With DFT-HSE06, we obtain for zinc-blende SiC a calculated largest spacing between adjacent energy levels near the Fermi level of 2.226 eV and a calculated E$_{LUMO}$ − E$_{HOMO}$ of 2.226 eV. When it is measured, the band gap is 2.39 eV (3C, 298 K).
Calculations on an Al atom occupying a B lattice site (Al$_\text{B}$) (site 6 of 6) in monoclinic B$_6$As$_5$Sb (space group Pm) (substituted fraction x = 1/24) with ωB97X yield a calculated largest spacing between adjacent energy levels near the Fermi level of 5.788 eV and a calculated E$_{LUMO}$ − E$_{HOMO}$ of 5.788 eV.
With GW (G0W0 from r2SCAN), we obtain for a neutral O vacancy defect (Vac$_\text{O}$) (site 2 of 2) in orthorhombic ZnCa$_2$O$_3$ (space group Immm) (supercell of 30 atoms) a calculated largest spacing between adjacent energy levels near the Fermi level of 3.320 eV and a calculated E$_{LUMO}$ − E$_{HOMO}$ of 3.320 eV.
With DFT-HSE06, we obtain for a neutral O interstitial (O$_\text{i}$) in rhombohedral Ga$_8$P$_3$As$_5$ (space group R3m) (supercell of 48 atoms) a calculated largest spacing between adjacent energy levels near the Fermi level of 1.626 eV and a calculated E$_{LUMO}$ − E$_{HOMO}$ of 1.626 eV.
Calculations on Ba2IrNiO6 (space group Fm-3m) with DFT-HSE06 yield a calculated largest spacing between adjacent energy levels near the Fermi level of 1.686 eV, a calculated E$_{LUMO}$ − E$_{HOMO}$ of 1.686 eV and a largest local magnetic moment (spin contribution) of 1.763 μB.
Calculations on Hg substituting for Zn in zinc-blende ZnSe (space group F-43m) (1 in 27) with WC yield a calculated largest spacing between adjacent energy levels near the Fermi level of 1.018 eV and a calculated E$_{LUMO}$ − E$_{HOMO}$ of 1.018 eV. Measurements on ZnSe (F-43m) find a band gap of 2.7 eV (p-type).
With WC, we obtain for neutral Se on the B site (Se$_\text{B}$) in tetragonal BPSe$_4$ (space group I$\bar{4}$) (supercell of 30 atoms) (remark: doubtful) a calculated largest spacing between adjacent energy levels near the Fermi level of 0.538 eV.
Calculations on a neutral Ba vacancy defect (Vac$_\text{Ba}$) in tetragonal NbAlBa$_2$O$_6$ (space group P4/mmm) (supercell of 30 atoms) with DFT-HSE06 (remark: doubtful: the moment doesn't fit the electron count, so bands are partly filled on this k-mesh) yield a calculated largest spacing between adjacent energy levels near the Fermi level of 0.639 eV, a calculated E$_{LUMO}$ − E$_{HOMO}$ of 0.000 eV, a total magnetization of the cell of 1 μB and a largest local magnetic moment (spin contribution) of 0.360 μB.